DFT results

1. bilayer of one GaSe-type AlSe layer on one polar α-In2Se3-type Ga2Se3 layer, 1×1 on 1×1 cells, the polar layer strained to fit: r2SCAN+rVV10 (remark: not checked against measurements) biaxial strain of the α-In2Se3-type Ga2Se3 layer -0.93 %, magnitude of the vacuum-level difference across a freestanding α-In2Se3-type Ga2Se3 layer on this lattice 1.310 V, biaxial strain of the GaSe-type AlSe layer 0.00 %